HSE06 with spin–orbit coupling predicts that holes in Bi2BaO6 (P-31m) has a S (600 K, doping 1e+18 cm⁻³) of 865 μV K⁻¹, a S (600 K, doping 1e+19 cm⁻³) of 666 μV K⁻¹, a S (600 K, doping 1e+20 cm⁻³) of 468 μV K⁻¹ and a S (600 K, doping 1e+21 cm⁻³) of 272 μV K⁻¹.

r2SCAN with spin–orbit coupling predicts that electrons in Ruddlesden-Popper SnBa2O4 (I4/mmm) has a S (600 K, doping 1e+18 cm⁻³) of -467 μV K⁻¹, a S (600 K, doping 1e+19 cm⁻³) of -273 μV K⁻¹ and a S (600 K, doping 1e+20 cm⁻³) of -107 μV K⁻¹.

HSE06 with spin–orbit coupling gives holes in GaInCu2Te4 (I-42m) a S (600 K, doping 1e+18 cm⁻³) of 516 μV K⁻¹, a S (600 K, doping 1e+19 cm⁻³) of 330 μV K⁻¹, a S (600 K, doping 1e+20 cm⁻³) of 155 μV K⁻¹ and a S (600 K, doping 1e+21 cm⁻³) of 56 μV K⁻¹.

r2SCAN with spin–orbit coupling gives holes in lautite (CuAsS) (Pnma) (remark: The undoped crystal's own electrons and holes change the coefficient by 10 μV/K or more up to 10¹⁹ per cm³ at 300 K, up to 10²⁰ at 600 K and up to 10²⁰ at 900 K, and the second set's often at heavier doping and lower temperature too. Those values, of which some even have their sign reversed, hang on the overlap, and on giving electrons and holes the same relaxation time. r2SCAN can close a real gap. HSE06 gives these bands a gap of 0.57 eV) a S (600 K, doping 1e+18 cm⁻³) of -65 μV K⁻¹, a S (600 K, doping 1e+19 cm⁻³) of -42 μV K⁻¹, a S (600 K, doping 1e+20 cm⁻³) of 104 μV K⁻¹ and a S (600 K, doping 1e+21 cm⁻³) of 78 μV K⁻¹.

HSE06 with spin–orbit coupling predicts that holes in ZrZnBi2O6 (R3) has a S (600 K, doping 1e+18 cm⁻³) of 833 μV K⁻¹, a S (600 K, doping 1e+19 cm⁻³) of 634 μV K⁻¹, a S (600 K, doping 1e+20 cm⁻³) of 436 μV K⁻¹ and a S (600 K, doping 1e+21 cm⁻³) of 238 μV K⁻¹.

r2SCAN with spin–orbit coupling predicts that electrons in Si2SeS3 (Cm) has a S (600 K, doping 1e+18 cm⁻³) of -618 μV K⁻¹, a S (600 K, doping 1e+19 cm⁻³) of -420 μV K⁻¹, a S (600 K, doping 1e+20 cm⁻³) of -226 μV K⁻¹ and a S (600 K, doping 1e+21 cm⁻³) of -75 μV K⁻¹.

r2SCAN with spin–orbit coupling predicts that holes in SrTeO3 (P2_1/c) (remark: The holes are so heavy that they may hop rather than move in bands, which the calculation assumes) has a S (600 K, doping 1e+18 cm⁻³) of 805 μV K⁻¹, a S (600 K, doping 1e+19 cm⁻³) of 607 μV K⁻¹, a S (600 K, doping 1e+20 cm⁻³) of 408 μV K⁻¹ and a S (600 K, doping 1e+21 cm⁻³) of 207 μV K⁻¹.

HSE06 with spin–orbit coupling gives holes in BeCd3Te4 (I-42m) a S (600 K, doping 1e+18 cm⁻³) of 560 μV K⁻¹, a S (600 K, doping 1e+19 cm⁻³) of 364 μV K⁻¹, a S (600 K, doping 1e+20 cm⁻³) of 182 μV K⁻¹ and a S (600 K, doping 1e+21 cm⁻³) of 61 μV K⁻¹.

r2SCAN with spin–orbit coupling predicts that electrons in PbBAsO5 (P3_1) has a S (600 K, doping 1e+18 cm⁻³) of -666 μV K⁻¹, a S (600 K, doping 1e+19 cm⁻³) of -467 μV K⁻¹, a S (600 K, doping 1e+20 cm⁻³) of -271 μV K⁻¹ and a S (600 K, doping 1e+21 cm⁻³) of -91 μV K⁻¹.

HSE06 with spin–orbit coupling predicts that electrons in CdGeN2 (Pna2_1) has a S (600 K, doping 1e+18 cm⁻³) of -367 μV K⁻¹, a S (600 K, doping 1e+19 cm⁻³) of -182 μV K⁻¹ and a S (600 K, doping 1e+20 cm⁻³) of -57 μV K⁻¹.

r2SCAN with spin–orbit coupling gives electrons in AlSr2BaO4F (I4/mcm) a S (600 K, doping 1e+18 cm⁻³) of -666 μV K⁻¹, a S (600 K, doping 1e+19 cm⁻³) of -468 μV K⁻¹, a S (600 K, doping 1e+20 cm⁻³) of -274 μV K⁻¹ and a S (600 K, doping 1e+21 cm⁻³) of -102 μV K⁻¹.

r2SCAN with spin–orbit coupling gives electrons in LiAlP2S6 (C2/c) a S (600 K, doping 1e+18 cm⁻³) of -684 μV K⁻¹, a S (600 K, doping 1e+19 cm⁻³) of -486 μV K⁻¹, a S (600 K, doping 1e+20 cm⁻³) of -288 μV K⁻¹ and a S (600 K, doping 1e+21 cm⁻³) of -95 μV K⁻¹.

r2SCAN with spin–orbit coupling gives electrons in CaSrO2 (R-3m) a S (600 K, doping 1e+18 cm⁻³) of -614 μV K⁻¹, a S (600 K, doping 1e+19 cm⁻³) of -416 μV K⁻¹, a S (600 K, doping 1e+20 cm⁻³) of -224 μV K⁻¹ and a S (600 K, doping 1e+21 cm⁻³) of -74 μV K⁻¹.

HSE06 with spin–orbit coupling gives holes in MgHg2Se2S (Cmc21) a S (600 K, doping 1e+18 cm⁻³) of 618 μV K⁻¹, a S (600 K, doping 1e+19 cm⁻³) of 421 μV K⁻¹, a S (600 K, doping 1e+20 cm⁻³) of 237 μV K⁻¹ and a S (600 K, doping 1e+21 cm⁻³) of 98 μV K⁻¹.

HSE06 with spin–orbit coupling gives electrons in elpasolite BiKCs2F6 (remark: The electrons are so heavy that they may hop rather than move in bands, which the calculation assumes) a S (600 K, doping 1e+18 cm⁻³) of -776 μV K⁻¹, a S (600 K, doping 1e+19 cm⁻³) of -577 μV K⁻¹, a S (600 K, doping 1e+20 cm⁻³) of -378 μV K⁻¹ and a S (600 K, doping 1e+21 cm⁻³) of -174 μV K⁻¹.

HSE06 with spin–orbit coupling gives holes in MgAl2O4 (Cmcm) a S (600 K, doping 1e+18 cm⁻³) of 784 μV K⁻¹, a S (600 K, doping 1e+19 cm⁻³) of 586 μV K⁻¹, a S (600 K, doping 1e+20 cm⁻³) of 389 μV K⁻¹ and a S (600 K, doping 1e+21 cm⁻³) of 202 μV K⁻¹.

r2SCAN with spin–orbit coupling predicts that electrons in SnSr2SeS3 (Ama2) has a S (600 K, doping 1e+18 cm⁻³) of -556 μV K⁻¹, a S (600 K, doping 1e+19 cm⁻³) of -362 μV K⁻¹, a S (600 K, doping 1e+20 cm⁻³) of -193 μV K⁻¹ and a S (600 K, doping 1e+21 cm⁻³) of -84 μV K⁻¹.

r2SCAN with spin–orbit coupling predicts that holes in CuGa3P2Se2 (P-4m2) (remark: The undoped crystal's own electrons and holes change the coefficient by 10 μV/K or more up to 10¹⁹ per cm³ at 900 K, and the second set's often at heavier doping and lower temperature too. Those values hang on the gap, and on giving electrons and holes the same relaxation time. r2SCAN usually makes a gap too narrow. HSE06 gives these bands a gap of 1.53 eV) has a S (600 K, doping 1e+18 cm⁻³) of 683 μV K⁻¹, a S (600 K, doping 1e+19 cm⁻³) of 486 μV K⁻¹, a S (600 K, doping 1e+20 cm⁻³) of 295 μV K⁻¹ and a S (600 K, doping 1e+21 cm⁻³) of 132 μV K⁻¹.

HSE06 with spin–orbit coupling gives electrons in AgMg2AlSe4 (I-42m) a S (600 K, doping 1e+18 cm⁻³) of -372 μV K⁻¹, a S (600 K, doping 1e+19 cm⁻³) of -186 μV K⁻¹ and a S (600 K, doping 1e+20 cm⁻³) of -58 μV K⁻¹.

HSE06 with spin–orbit coupling gives holes in anti-Ruddlesden-Popper Sr4Sb2O (I4/mmm) a S (600 K, doping 1e+18 cm⁻³) of 544 μV K⁻¹, a S (600 K, doping 1e+19 cm⁻³) of 349 μV K⁻¹, a S (600 K, doping 1e+20 cm⁻³) of 169 μV K⁻¹ and a S (600 K, doping 1e+21 cm⁻³) of 43 μV K⁻¹.

HSE06 with spin–orbit coupling predicts that holes in GeSi3 (P-4m2) has a S (600 K, doping 1e+18 cm⁻³) of 576 μV K⁻¹, a S (600 K, doping 1e+19 cm⁻³) of 380 μV K⁻¹, a S (600 K, doping 1e+20 cm⁻³) of 200 μV K⁻¹ and a S (600 K, doping 1e+21 cm⁻³) of 64 μV K⁻¹.

r2SCAN with spin–orbit coupling predicts that holes in WK2O4 (C2/m) has a S (600 K, doping 1e+18 cm⁻³) of 740 μV K⁻¹, a S (600 K, doping 1e+19 cm⁻³) of 542 μV K⁻¹, a S (600 K, doping 1e+20 cm⁻³) of 345 μV K⁻¹ and a S (600 K, doping 1e+21 cm⁻³) of 157 μV K⁻¹.

HSE06 with spin–orbit coupling gives holes in La2Ti2O7 (P21) (remark: The holes are so heavy that they may hop rather than move in bands, which the calculation assumes) a S (600 K, doping 1e+18 cm⁻³) of 770 μV K⁻¹, a S (600 K, doping 1e+19 cm⁻³) of 572 μV K⁻¹, a S (600 K, doping 1e+20 cm⁻³) of 374 μV K⁻¹ and a S (600 K, doping 1e+21 cm⁻³) of 181 μV K⁻¹.

r2SCAN with spin–orbit coupling gives holes in BaF4 (P21/m) a S (600 K, doping 1e+18 cm⁻³) of 832 μV K⁻¹, a S (600 K, doping 1e+19 cm⁻³) of 634 μV K⁻¹, a S (600 K, doping 1e+20 cm⁻³) of 435 μV K⁻¹ and a S (600 K, doping 1e+21 cm⁻³) of 237 μV K⁻¹.